Computed values

## TaW5 (Cmmm)
r2SCAN results
a-axis length: 4.504 Å
cell parameter along the b axis: 9.573 Å
lattice constant c: 4.504 Å
calculated density: 18.81 g/cm^3
average distance from each atom to its closest neighbor: 2.749 Å
min. Ta–1NN distance: 2.767 Å

## ZnTeO4 (P2/c)
HSE06 results
a-axis length: 4.721 Å
cell parameter along the b axis: 5.676 Å
lattice constant c: 5.037 Å
calculated density: 6.344 g/cm^3
average distance from each atom to its closest neighbor: 1.907 Å
angle between the a and c axes of the conventional cell: 94.67 °

## CdBeGeS3O (P1), (010) biaxial strain, ε = -2%
r2SCAN results
a-axis length: 5.144 Å
cell parameter along the b axis: 5.614 Å
lattice constant c: 5.666 Å
calculated density: 3.970 g/cm^3
average distance from each atom to its closest neighbor: 1.937 Å
min. Be–1NN distance: 1.567 Å

## NiRu2Mo (P-6m2)
r2SCAN results
a-axis length: 2.718 Å
lattice constant c: 8.392 Å
calculated density: 11.03 g/cm^3
average distance from each atom to its closest neighbor: 2.589 Å
min. Ru–1NN distance: 2.557 Å
distance from ruthenium to the furthest atom in its first coordination sphere: 2.718 Å

## GaInSTe (P-3m1)
r2SCAN+D3(BJ) results
a-axis length: 3.949 Å
lattice constant c: 16.63 Å
calculated density: 5.088 g/cm^3
average distance from each atom to its closest neighbor: 2.569 Å

## SnCdAg2Se4 (I-42m), (110) biaxial strain, ε = +1.5%
r2SCAN results
a-axis length: 6.008 Å
lattice constant c: 12.61 Å
calculated density: 5.567 g/cm^3
average distance from each atom to its closest neighbor: 2.606 Å
min. Cd–1NN distance: 2.679 Å
distance from cadmium to the furthest atom in its first coordination sphere: 2.701 Å
expt.: unstrained SnCdAg2Se4 (orthorhombic, Cmc21): density = 5.821 g/cm³ (calculated from X-ray cell)

## Sr2OTe (P4/nmm)
r2SCAN results
a-axis length: 4.783 Å
lattice constant c: 9.528 Å
calculated density: 4.858 g/cm^3
average distance from each atom to its closest neighbor: 2.656 Å

## MgZnCdO3 (P1)
PBEsol results
a-axis length: 5.734 Å
cell parameter along the b axis: 5.766 Å
lattice constant c: 5.788 Å
calculated density: 5.291 g/cm^3
average distance from each atom to its closest neighbor: 2.003 Å

## ordered CdS0.2Te0.8 (I-4m2)
r2SCAN results
a-axis length: 4.556 Å
lattice constant c: 31.85 Å
calculated density: 5.549 g/cm^3
average distance from each atom to its closest neighbor: 2.761 Å

## ordered Cs0.5Li0.5Cl (P4/nmm)
HSE06 results
a-axis length: 4.919 Å
lattice constant c: 9.558 Å
calculated density: 3.026 g/cm^3
average distance from each atom to its closest neighbor: 2.690 Å

## ScInB2N4 (I-42m)
r2SCAN results
a-axis length: 4.079 Å
lattice constant c: 9.345 Å
calculated density: 5.070 g/cm^3
average distance from each atom to its closest neighbor: 1.770 Å

## W3Nb (P4/mmm)
r2SCAN results
a-axis length: 4.518 Å
lattice constant c: 3.196 Å
calculated density: 16.41 g/cm^3
average distance from each atom to its closest neighbor: 2.767 Å
average nearest-neighbor distance around W (CN = 8): 2.767 Å